Computed values

RbPO3 (Immm) by r²SCAN => crystal density 2.91 g/cm3, energy relative to competing phases 127 meV per atom, cohesion energy 4.85 eV per atom
Ca3N2 (Pnma) by a fit to the RPA's screening (on r2SCAN's bands) => inverse screening length μ 1.33 Å⁻¹
Zn2Ti3O8 (P3) by r²SCAN => E_f -2.6 eV per atom
Na2MnCoH6 (Fm-3m) by r²SCAN => average volume per atom 9 A^3/atom
Pd6Sn2Ge (P-62m) by r²SCAN => modulus of rigidity (G) 43 GPa, Young's modulus E 117 GPa
Ca3Fe2C2H (I-4m2) by r²SCAN => average volume per atom 17 A^3/atom
NbV4Ga3 (Cmmm) by r²SCAN => largest local moment 1.17 μB, net magnetization 0.00 T, magnitude of the spin polarisation of the Fermi-level density of states 0.00 %, energy by which FM order is favored over the best competing order -12.1 meV per magnetic atom
LaMnSiB3 (I4/mmm), (114) surface plane by r²SCAN => specific surface energy 1.4 J m-2
NaFe4Sb12 (Cm) by r²SCAN => crystal density 6.89 g/cm3, energy relative to competing phases 166 meV per atom, cohesion energy 2.85 eV per atom, total DOS at the Fermi energy 0.45 per eV per atom
ZnMn2SiS5 (I4/mmm) by r2SCAN+rVV10 => average volume per atom 20 A^3/atom
LuNi3H (Pm-3m), (221) surface plane, spin-paired calculation by r²SCAN => specific surface energy 1.3 J m-2
YMn3O5 (R-3m) by r²SCAN => E_f -2.5 eV per atom
MnCo2B4 (Immm) by r²SCAN => r2SCAN saturation magnetization μ_0M_s 0.00 T
BiGaO2 (P21) by r2SCAN+rVV10 => average volume per atom 15 A^3/atom
Sr3Ge10 (R-3m) by r2SCAN+rVV10 => E_f -0.4 eV per atom
Cu2VS2 (C2/m) by r2SCAN+rVV10 => average volume per atom 15 A^3/atom
Zr3MoN5 (P21/m) by r2SCAN+rVV10 => calculated direct band gap 0.32 eV
TiMoMn4 (F-43m) by r²SCAN => calculated band gap 0.0 eV
Nb4Ni5Si3 (P21/m) by r²SCAN => calculated band gap 0.0 eV
Ni4RhTaO8 (Immm) by r2SCAN+U => crystal density 7.08 g/cm3, energy relative to competing phases 132 meV per atom
CuFeO2 (Pna21) by derived from the RPA on the spins' coupling (on r2SCAN+U's orbitals) => EFM − E_AFM for the lowest antiparallel configuration (RPA) 227 meV per magnetic atom
GeTc2O6 (P42/mnm), (102) surface by r²SCAN => specific surface energy 1.8 J m-2
Ni3GaAs3 (P3m1) by r2SCAN+rVV10 => crystal density 7.45 g/cm3, energy relative to competing phases 67 meV per atom, cohesion energy 4.14 eV per atom, total DOS at the Fermi energy 0.47 per eV per atom
YMn4C4 (I4/m) by r²SCAN => modulus of rigidity (G) 88 GPa, Young's modulus E 223 GPa